Simulation summary

DFT (r2SCAN) run on In₂Au₂PdNiZr₂ (P4̄m2) finished: real part of the relative permittivity at 633 nm = 3.1, ε_2 at 633 nm = 14
DFT (r2SCAN) run on Ni₃La (R3̄m) finished: real part of the relative permittivity at 633 nm = -1.4, ε_2 at 633 nm = 18
DFT (r2SCAN) run on CuAu4Al3 (I4/mmm) finished: real part of the relative permittivity at 633 nm = -16, ε_2 at 633 nm = 24
DFT (r2SCAN) run on Ga₂AuNi₃ (P4/mmm) finished: real part of the relative permittivity at 633 nm = -6.9, ε_2 at 633 nm = 13
DFT (r2SCAN) run on Ca3Zn3Ga2 (Cmcm) finished: real part of the relative permittivity at 633 nm = -8.2, ε_2 at 633 nm = 18
DFT (r2SCAN) run on Fe₃Ge (I4/mmm) finished: real part of the relative permittivity at 633 nm = -3.9, ε_2 at 633 nm = 16
DFT (r2SCAN) run on CaPt2In (P63/mmc) finished: real part of the relative permittivity at 633 nm = -4.6, ε_2 at 633 nm = 11
DFT (r2SCAN) run on TmPtGe2 (Immm) finished: real part of the relative permittivity at 633 nm = 6.6, ε_2 at 633 nm = 20
DFT (r2SCAN) run on Ga₃Ag₂Mg₃ (Cmcm) finished: real part of the relative permittivity at 633 nm = -11, ε_2 at 633 nm = 22
DFT (r2SCAN) run on Zr₂Si (I4/mmm) finished: real part of the relative permittivity at 633 nm = -0.11, ε_2 at 633 nm = 23
DFT (r2SCAN) run on InScBa (P4/nmm) finished: real part of the relative permittivity at 633 nm = 2.1, ε_2 at 633 nm = 14
DFT (r2SCAN) run on Rh₅VTi₆ (Immm) finished: real part of the relative permittivity at 633 nm = -8.7, ε_2 at 633 nm = 26
DFT (r2SCAN) run on Sc2RuCu (P4/mmm) finished: real part of the relative permittivity at 633 nm = -0.29, ε_2 at 633 nm = 16
DFT (r2SCAN) run on InAu₂Ca₈ (C2/m) finished: real part of the relative permittivity at 633 nm = -8.0, ε_2 at 633 nm = 9.9
DFT (r2SCAN) run on AlSc₄C₂S (P6̄m2) finished: real part of the relative permittivity at 633 nm = 5.6, ε_2 at 633 nm = 11
DFT (r2SCAN) run on GaPtLaCa (Amm2) finished: real part of the relative permittivity at 633 nm = -7.5, ε_2 at 633 nm = 12